Task: estimate the DFT (r2SCAN) result for RbBe2B2O4(BO3) [Pmn21].
Answer: elastic tensor component C44 10.2 GPa, elastic tensor component C55 65.4 GPa and elastic tensor component C66 40.7 GPa

Task: estimate the r²SCAN+U and HSE06 result for Co3CrSe4 [P-43m].
Answer: elastic tensor component C46 1.8 GPa

Q: What does r²SCAN+rVV10 and r²SCAN give for BaSrMgP2 [Cmc21]?
A: The elastic tensor component C44 is 26.8 GPa, the elastic tensor component C55 is 36.4 GPa and the elastic tensor component C66 is 37.9 GPa.

Task: estimate the DFT (r2SCAN) result for AgB4O6F [C2].
Answer: elastic tensor component C44 3.7 GPa, elastic tensor component C55 4.6 GPa, elastic tensor component C66 55.9 GPa, elastic tensor component C15 9.6 GPa, elastic tensor component C25 8.1 GPa and elastic tensor component C35 1.4 GPa

Task: estimate the DFT (r2SCAN) result for MoN2 [P-6m2].
Answer: elastic tensor component C11 552 GPa, elastic tensor component C12 188 GPa, elastic tensor component C13 191 GPa, elastic tensor component C33 1008 GPa and elastic tensor component C44 213 GPa

Task: estimate the r²SCAN+U and HSE06 result for YBiFe2O6 [R3].
Answer: elastic tensor component C15 -1.0 GPa

Task: estimate the r²SCAN+rVV10 and r²SCAN result for Ba3P4 [Fdd2].
Answer: elastic tensor component C11 65.7 GPa, elastic tensor component C12 27.3 GPa, elastic tensor component C13 22.2 GPa, elastic tensor component C22 55.7 GPa, elastic tensor component C23 29.9 GPa and elastic tensor component C33 80.7 GPa

Task: estimate the r²SCAN+rVV10 and r²SCAN result for InGaS3 [Cmc21].
Answer: elastic tensor component C44 3.5 GPa, elastic tensor component C55 32.5 GPa and elastic tensor component C66 15.9 GPa

Task: estimate the r²SCAN+rVV10 and r²SCAN result for HfZrSeS5 [Pm].
Answer: elastic tensor component C11 111 GPa, elastic tensor component C12 24.7 GPa, elastic tensor component C13 13.3 GPa, elastic tensor component C22 157 GPa, elastic tensor component C23 16.1 GPa and elastic tensor component C33 49.3 GPa

Q: What does DFT (r2SCAN) give for BaNiC2 [Amm2]?
A: The elastic tensor component C44 is 87.8 GPa, the elastic tensor component C55 is 44.9 GPa and the elastic tensor component C66 is 41.5 GPa.

Task: estimate the DFT (r2SCAN) result for Ca5TiN4F2 [Amm2].
Answer: elastic tensor component C11 142 GPa, elastic tensor component C12 62.5 GPa, elastic tensor component C13 38.6 GPa, elastic tensor component C22 121 GPa, elastic tensor component C23 54.9 GPa and elastic tensor component C33 191 GPa

Task: estimate the r²SCAN and HSE06 result for Y3GeO7 [C2221].
Answer: elastic tensor component C44 105 GPa, elastic tensor component C55 107 GPa and elastic tensor component C66 72.6 GPa

Task: estimate the DFT (r2SCAN) result for BaGa2O3S [Imm2].
Answer: elastic tensor component C44 35.5 GPa, elastic tensor component C55 39.3 GPa and elastic tensor component C66 25.4 GPa

Q: What does r²SCAN+rVV10 and r²SCAN give for CsTlBr4 [P212121]?
A: The elastic tensor component C44 is 5.2 GPa, the elastic tensor component C55 is 4.7 GPa and the elastic tensor component C66 is 4.3 GPa.

Task: estimate the DFT (r2SCAN) result for MgHgS2 [Cm].
Answer: elastic tensor component C46 6.2 GPa

Q: What does DFT (r2SCAN) give for K2SnO2 [P212121]?
A: The elastic tensor component C44 is 16.2 GPa, the elastic tensor component C55 is 12.1 GPa and the elastic tensor component C66 is 21.4 GPa.

Task: estimate the DFT (r2SCAN) result for Nb2RuPtSn2 [I-42d].
Answer: elastic tensor component C11 260 GPa, elastic tensor component C12 129 GPa, elastic tensor component C13 129 GPa, elastic tensor component C33 262 GPa, elastic tensor component C44 73.4 GPa and elastic tensor component C66 71.2 GPa

Task: estimate the DFT (r2SCAN) result for wittichenite BiCu3S3.
Answer: elastic tensor component C44 23.4 GPa, elastic tensor component C55 23.8 GPa and elastic tensor component C66 12.1 GPa

Task: estimate the DFT (r2SCAN) result for Ag2MgGeO4 [I-4].
Answer: elastic tensor component C11 124 GPa, elastic tensor component C12 112 GPa, elastic tensor component C13 93.1 GPa, elastic tensor component C33 109 GPa, elastic tensor component C44 7.4 GPa and elastic tensor component C66 33.1 GPa

Task: estimate the r²SCAN+U and PBEsol+U result for Sr3TiMo2O9 [C2].
Answer: elastic tensor component C44 107 GPa, elastic tensor component C55 113 GPa, elastic tensor component C66 92.4 GPa, elastic tensor component C15 28.4 GPa, elastic tensor component C25 -22.3 GPa and elastic tensor component C35 4.4 GPa

Q: What does DFT (r2SCAN) give for Mg4B6O12S [I-43m]?
A: The elastic tensor component C11 is 267 GPa, the elastic tensor component C12 is 131 GPa and the elastic tensor component C44 is 86.9 GPa.

Q: What does r²SCAN+U and HSE06 give for alpha-quartz-type FePO4 [P3121]?
A: The elastic tensor component C11 is 42.5 GPa, the elastic tensor component C12 is 13.6 GPa, the elastic tensor component C13 is 14.2 GPa, the elastic tensor component C33 is 68.9 GPa, the elastic tensor component C44 is 23.3 GPa and the elastic tensor component C14 is 5.0 GPa.

Q: What does r²SCAN+rVV10 and r²SCAN give for Cu2GaAlTe4 [I-42m]?
A: The elastic tensor component C11 is 81.4 GPa, the elastic tensor component C12 is 47.8 GPa, the elastic tensor component C13 is 47.1 GPa, the elastic tensor component C33 is 82.7 GPa, the elastic tensor component C44 is 36.9 GPa and the elastic tensor component C66 is 37.3 GPa.

Q: What does DFT (r2SCAN) give for Sr2(SO3)(SO4) [Cm]?
A: The elastic tensor component C11 is 59.8 GPa, the elastic tensor component C12 is 18.7 GPa, the elastic tensor component C13 is 18.3 GPa, the elastic tensor component C22 is 86.8 GPa, the elastic tensor component C23 is 32.3 GPa and the elastic tensor component C33 is 69.7 GPa.

Task: estimate the r²SCAN+rVV10 and r²SCAN result for BaAu2GeSe2S2 [C2].
Answer: elastic tensor component C44 12.0 GPa, elastic tensor component C55 21.8 GPa, elastic tensor component C66 12.0 GPa, elastic tensor component C15 -8.0 GPa, elastic tensor component C25 -4.9 GPa and elastic tensor component C35 -10.4 GPa

Q: What does DFT (r2SCAN) give for AgGeBO4 [I-4]?
A: The elastic tensor component C11 is 200 GPa, the elastic tensor component C12 is 81.3 GPa, the elastic tensor component C13 is 103 GPa, the elastic tensor component C33 is 162 GPa, the elastic tensor component C44 is 34.3 GPa and the elastic tensor component C66 is 49.3 GPa.

Q: What does r²SCAN+U and HSE06 give for Na2MnSiO4 [Pc]?
A: The elastic tensor component C44 is 36.2 GPa, the elastic tensor component C55 is 40.0 GPa, the elastic tensor component C66 is 23.7 GPa, the elastic tensor component C15 is -0.5 GPa, the elastic tensor component C25 is -1.5 GPa and the elastic tensor component C35 is 0.8 GPa.

Q: What does DFT (r2SCAN) give for Ba3Pb2(BO3)3Cl [C2221]?
A: The elastic tensor component C11 is 90.5 GPa, the elastic tensor component C12 is 33.0 GPa, the elastic tensor component C13 is 46.0 GPa, the elastic tensor component C22 is 72.3 GPa, the elastic tensor component C23 is 45.4 GPa and the elastic tensor component C33 is 85.8 GPa.

Task: estimate the r²SCAN+rVV10 and PBEsol+U result for ZnMnGa4Se8 [C2].
Answer: elastic tensor component C46 0.0 GPa

Q: What does DFT (r2SCAN) give for Y3Cu3Sb4 [I-43d]?
A: The elastic tensor component C11 is 156 GPa, the elastic tensor component C12 is 45.3 GPa and the elastic tensor component C44 is 53.8 GPa.

Task: estimate the DFT (r2SCAN) result for Ba2(TeO2)(TeO3) [Pm].
Answer: elastic tensor component C46 6.1 GPa

Task: estimate the DFT (r2SCAN) result for TlBe2(BO3)F2 [R32].
Answer: elastic tensor component C11 229 GPa, elastic tensor component C12 67.6 GPa, elastic tensor component C13 27.0 GPa, elastic tensor component C33 38.4 GPa, elastic tensor component C44 19.5 GPa and elastic tensor component C14 8.6 GPa